First-principles data

HSE06 on r2SCAN geometries run on amorphous InGaZnO4 quenched at 3 K/ps, In atom (bonded to 6 O; 3.43 Å from the defect) at an O vacancy (charge +2; the missing O was bonded to 1 In, 1 Ga and 2 Zn; nearest metals Zn at 2.1 Å, Zn at 2.2 Å, Ga at 2.2 Å, In at 2.3 Å and Ga at 2.9 Å) (remark: such values missed their lab check, which had only other elements; a learned potential made the glass) finished: ¹¹⁵In quadrupolar coupling constant C_Q = -160 MHz